Computed values

When Se5 Ta1 (space group Cmcm) (ε<sub>biax</sub> = -0.5% in the (100) plane) is calculated with rVV10, the D(E) averaged from about 0.4 eV below to about 0.4 eV above E<sub>F</sub> is 0.409 states/eV per atom, the strain energy per atom is 0.237 meV/atom and the half-trace of the in-plane stress tensor (compression negative) is -0.315 GPa.
We ran SCAN+rVV10 on Cr1 Mo3 V8 (space group C2/m) (+1.5% equibiaxial strain in (100), other strain components zero) and found that its D(E) averaged from about 0.4 eV below to about 0.4 eV above E<sub>F</sub> is 1.187 states/eV per atom.
When Mn1 Ni12 Pt3 (space group P4/mmm) (in the unit cell of MnCo<sub>3</sub>Ni<sub>12</sub>) is calculated with HSE06 hybrid DFT, the D(E) averaged from about 0.4 eV below to about 0.4 eV above E<sub>F</sub> is 0.432 states/eV per atom, the spin polarisation near the Fermi level is -51.30 % and the largest atomic spin magnetic moment is 3.758 μ_B.
We ran r2SCAN meta-GGA on Ge1 Mn2 (space group P6<sub>3</sub>/mmc) (NSP calculation) and found that its D(E) averaged from about 0.4 eV below to about 0.4 eV above E<sub>F</sub> is 1.773 states/eV per atom.
We ran v2-sregTM on In1 Pd2 Pt3 (space group Fddd) and found that its D(E) averaged from about 0.4 eV below to about 0.4 eV above E<sub>F</sub> is 0.834 states/eV per atom.
We ran DFT (PBEsol) on YZnSn (space group P63/mmc) and found that its D(E) averaged from about 0.4 eV below to about 0.4 eV above E<sub>F</sub> is 0.208 states/eV per atom.
When Al2 O4 Ta1 (space group Imma) is calculated with r2SCAN meta-GGA, the D(E) averaged from about 0.4 eV below to about 0.4 eV above E<sub>F</sub> is 0.391 states/eV per atom.
When C<sub>20</sub>H<sub>20</sub>AsF<sub>6</sub>O<sub>4</sub>S<sub>12</sub> (space group P-1) is calculated with HSE06+D3(BJ), the D(E) averaged from about 0.4 eV below to about 0.4 eV above E<sub>F</sub> is 0.062 states/eV per atom.
We ran vdW-DF-cx on Cu1 In1 Ni8 Sn2 (space group P3m1) (in the unit cell of PdNi<sub>8</sub>CuSn<sub>2</sub>) and found that its D(E) averaged from about 0.4 eV below to about 0.4 eV above E<sub>F</sub> is 0.843 states/eV per atom.
We ran AM05 on FeAu3F7 (space group Cmmm) and found that its D(E) averaged from about 0.4 eV below to about 0.4 eV above E<sub>F</sub> is 0.483 states/eV per atom, its spin polarisation near the Fermi level is -30.15 % and its largest atomic spin magnetic moment is 4.098 μ_B.
When ordered Zr<sub>3</sub>Co<sub>2</sub>Si<sub>1.5</sub>Ge<sub>1.5</sub> (space group Amm2) is calculated with r2SCAN+rVV10, the D(E) averaged from about 0.4 eV below to about 0.4 eV above E<sub>F</sub> is 0.740 states/eV per atom.
When Cr1 Ga1 (space group Pm-3m) (uniaxially strained by +1.6% along [111], zero transverse strain) is calculated with AM05, the D(E) averaged from about 0.4 eV below to about 0.4 eV above E<sub>F</sub> is 0.917 states/eV per atom and the largest atomic spin magnetic moment is 2.886 μ_B.
When Mg2Sc3MnS8 (space group R-3m) (at 2 GPa) is calculated with r2SCAN meta-GGA, the D(E) averaged from about 0.4 eV below to about 0.4 eV above E<sub>F</sub> is 0.139 states/eV per atom, the spin polarisation near the Fermi level is 99.95 % and the largest atomic spin magnetic moment is 3.722 μ_B.
When As1 Au1 Pb1 (space group P2<sub>1</sub>3) is calculated with WC, the D(E) averaged from about 0.4 eV below to about 0.4 eV above E<sub>F</sub> is 0.485 states/eV per atom.
When Ge1 Hf1 Se8 Sn2 (space group P-1) is calculated with r2SCAN meta-GGA (remark: doubtful: the average over energy may be far from the value at the Fermi level itself, and can even change the other way), the D(E) averaged from about 0.4 eV below to about 0.4 eV above E<sub>F</sub> is 0.368 states/eV per atom.
We ran HSE12 on Au6Sn2Bi3Sb (space group Amm2) (-0.8% uniaxial strain along [001]) and found that its D(E) averaged from about 0.4 eV below to about 0.4 eV above E<sub>F</sub> is 0.365 states/eV per atom.
When Al3 Co1 Ti2 (space group P6<sub>3</sub>/mmc) is calculated with GAM, the D(E) averaged from about 0.4 eV below to about 0.4 eV above E<sub>F</sub> is 0.997 states/eV per atom, the spin polarisation near the Fermi level is -0.90 % and the largest atomic spin magnetic moment is 0.934 μ_B.
We ran rMS-RPBEl on ordered ZrSe<sub>1.6</sub>Te<sub>0.4</sub> (space group P3m1) and found that its D(E) averaged from about 0.4 eV below to about 0.4 eV above E<sub>F</sub> is 0.217 states/eV per atom.
We ran HSE06 hybrid DFT on Co2 Ge2 Pd1 Pt1 (space group Amm2) and found that its D(E) averaged from about 0.4 eV below to about 0.4 eV above E<sub>F</sub> is 0.273 states/eV per atom and its largest atomic spin magnetic moment is 1.791 μ_B.
When FeSnPb (space group Ima2) (spins ferromagnetic) is calculated with rMS-RPBEl, the D(E) averaged from about 0.4 eV below to about 0.4 eV above E<sub>F</sub> is 0.598 states/eV per atom, the spin polarisation near the Fermi level is -31.52 % and the largest atomic spin magnetic moment is 2.747 μ_B.
We ran DFT (PBEsol) on Nb5 Si3 (space group I4/mcm) (uniaxially strained by +3% along [100], zero transverse strain) and found that its D(E) averaged from about 0.4 eV below to about 0.4 eV above E<sub>F</sub> is 0.447 states/eV per atom, its strain energy per atom is 16.72 meV/atom and its σ<sub>uniaxial</sub> (tensile > 0) is 10.88 GPa.
When Al4 As1 In2 N5 (space group P3m1) (in the unit cell of Ga<sub>2</sub>Al<sub>4</sub>N<sub>5</sub>As) is calculated with r2SCAN meta-GGA, the D(E) averaged from about 0.4 eV below to about 0.4 eV above E<sub>F</sub> is 0.078 states/eV per atom.
When Ag5Al6 (space group Immm) (at 6 GPa) is calculated with DFT (PBEsol), the D(E) averaged from about 0.4 eV below to about 0.4 eV above E<sub>F</sub> is 0.301 states/eV per atom.
We ran r2SCAN meta-GGA on ordered InSnSb<sub>0.25</sub>As<sub>0.75</sub> (space group P-43m) (remark: doubtful) and found that its D(E) averaged from about 0.4 eV below to about 0.4 eV above E<sub>F</sub> is 0.333 states/eV per atom.
When C8 Nb3 Si5 (space group P3m1) (+2.4% axial strain in the [1-100] direction) is calculated with DFT (PBEsol), the D(E) averaged from about 0.4 eV below to about 0.4 eV above E<sub>F</sub> is 0.343 states/eV per atom, the strain energy per atom is 6.685 meV/atom and the σ<sub>uniaxial</sub> (tensile > 0) is 7.963 GPa.
When Cu3 In8 Ir1 (space group Pm-3m) (under 4.5 GPa) is calculated with r2SCAN+SOC (remark: doubtful), the D(E) averaged from about 0.4 eV below to about 0.4 eV above E<sub>F</sub> is 0.393 states/eV per atom.
When Bi3 In3 S1 Se7 (space group R3m) (ε<sub>biax</sub> = +2.25% in the (11-20) plane) is calculated with HSE06 hybrid DFT, the D(E) averaged from about 0.4 eV below to about 0.4 eV above E<sub>F</sub> is 0.212 states/eV per atom.
We ran r2SCAN meta-GGA on TaTiNbW4Cr (space group R-3m) (R-3m order with 100% unlike pairs) and found that its D(E) averaged from about 0.4 eV below to about 0.4 eV above E<sub>F</sub> is 0.838 states/eV per atom and its energy relative to the ordered R3m structure is -0.314 meV/atom.
When Al4 Ir4 Mn2 Ni1 Pt1 Zr4 (space group I-42m) is calculated with HSE06 hybrid DFT, the D(E) averaged from about 0.4 eV below to about 0.4 eV above E<sub>F</sub> is 0.234 states/eV per atom.
When Ni7PtSn8 (space group P-3m1) (-2.25% uniaxial strain along [1-100], other dimensions held) is calculated with r2SCAN meta-GGA, the D(E) averaged from about 0.4 eV below to about 0.4 eV above E<sub>F</sub> is 0.429 states/eV per atom, the strain energy per atom is 5.138 meV/atom and the σ<sub>uniaxial</sub> (tensile > 0) is -4.350 GPa.
When Hf3Ge2SiN8 (space group R3m) is calculated with WC, the D(E) averaged from about 0.4 eV below to about 0.4 eV above E<sub>F</sub> is 0.125 states/eV per atom.
When GdCoPbSi2 (space group Ama2) is calculated with r2SCAN meta-GGA, the D(E) averaged from about 0.4 eV below to about 0.4 eV above E<sub>F</sub> is 0.353 states/eV per atom, the spin polarisation near the Fermi level is -0.90 % and the largest atomic spin magnetic moment is 6.795 μ_B.